DFT-LDA run on InCdBr3 [Pnma], (001) surface, 15.1 Å film finished: calculated lowest direct bandgap = 2.107 eV
HSE03 run on Ba₄AsBr₅ [Immm], (100) slab, 4.9 Å thick film finished: calculated lowest direct bandgap = 2.125 eV
GGA-PBEsol run on Pb₅Se₃Te₂ [Immm] finished: calculated lowest direct bandgap = 0.218 eV
r²SCAN run on Be₂SnGeP₄ [I4̄], (100) slab, 5.3 Å thick film (remark: doubtful: the cells may differ in a second way, such as a distortion that only some of them made, so their differences needn't come from the stated change) finished: calculated lowest direct bandgap = 0.672 eV
HSEsol run on Hf₂Sn₃S₉Se [Cm], nanosheet, layer count 1 finished: calculated lowest direct bandgap = 2.130 eV
HSE run on Na₃Sr₃Sb₂Bi, (101̄0) slab, with a thickness of about 14 Å, orientation given in the ordered crystal's own axes finished: calculated lowest direct bandgap = 0.867 eV
HSE run on Cs2CuAuBr6 [I4/mmm], (100) surface, 11.3 Å film finished: calculated lowest direct bandgap = 1.533 eV
HSE run on perovskite zinc metagermanate [Pnma], (100) slab, 5.1 Å thick film finished: calculated lowest direct bandgap = 3.258 eV
HSE06+D3 run on TiSn₄Se₁₀ [C2/m] finished: calculated lowest direct bandgap = 1.289 eV
DFT-LDA run on MgPbS₂ [R3̄m], (112̄0) slab, 9.7 Å thick film finished: calculated lowest direct bandgap = 0.467 eV
HSE run on YSbS₃ [P2₁/m] finished: calculated lowest direct bandgap = 1.514 eV, harmonic average of the effective mass of holes over crystal directions = 0.651 m_e
PBEsol+D3(BJ) run on K2MgH4 [I4/mmm], (001) surface, 13.4 Å film (remark: doubtful) finished: calculated lowest direct bandgap = 3.815 eV